Calculated properties

With DFT-PBEsol, we obtain for Ca4HfNb3N8 (space group R-3m, rhombohedral) a density of states within about 0.4 eV of the Fermi level of 0.294 states/eV per atom. With DFT-r2SCAN, we obtain for a (10-10)-oriented MgFe2 surface (space group P6_3/mmc, hexagonal) (12.4 Å film) a mean distance to the nearest neighbour of 2.580 Å, a distance between the film's outermost nuclei of 11.36 Å and a shortest distance between two atoms of 2.379 Å. With DFT (LDA), we obtain for W-site Cr (CrW) in WRh3 (space group P6_3/mmc, hexagonal) (1 in 6) a density of states within about 0.4 eV of the Fermi level of 0.811 states/eV per atom, a spin polarisation near the Fermi level of 14.21 %, a net spin moment of the cell of 1.385 μB and a largest spin moment on one atom of 1.888 μB. Calculations on a (110)-oriented OsRuP4 surface (space group P2/m, monoclinic) (7.5 Å film) with DFT-PBEsol yield a work function of 5.05 eV. Calculations on MgV2Ir3 (space group P4/mmm, tetragonal) with SevenNet-0 (machine-learned potential) (remark: without LO-TO splitting) yield a top optical phonon of 303 cm⁻¹. With r²SCAN+rVV10+SOC, we obtain for neutral interstitial Ag (Ag_i) in Ag5InF8 (space group C2/m, monoclinic) (28-atom cell, from the pure elements) (remark: doubtful: it includes the strain energy of another functional's geometry) a defect formation energy of 0.05 eV. Calculations on BiGaO3 (space group Cm, monoclinic) with DFT-HSE06 yield a computed widest gap near the Fermi level of 3.473 eV and a computed gap between filled and empty levels of 3.473 eV. With DFT-HSE06, we obtain for YZrCo2 (space group P4/mmm, tetragonal) (remark: doubtful: it includes the strain energy of another functional's geometry) an energy of formation of -0.37 eV per atom. With PET-MAD-S 1.6 (machine-learned potential), we obtain for Sc2RhZn (space group Fm-3m, cubic) a volume of 17.4 Å³ per atom. Calculations on O-site P (PO) (next to 1 Te) in Bi6TeO12 (space group R-3, rhombohedral) (1 in 24) with DFT-HSE06 yield a substitution energy of 4.65 eV. With DFT-r2SCAN, we obtain for Sb-site Ge (GeSb) (4-fold site) in Ca2IrNi4Sb3 (space group C222, orthorhombic) (1 in 9) a density of states within about 0.4 eV of the Fermi level of 0.816 states/eV per atom. Calculations on In substituting for Sn in SnGe4 (space group C2/m) (1 in 6) with DFT-r2SCAN yield a density of states within about 0.4 eV of the Fermi level of 0.098 states/eV per atom.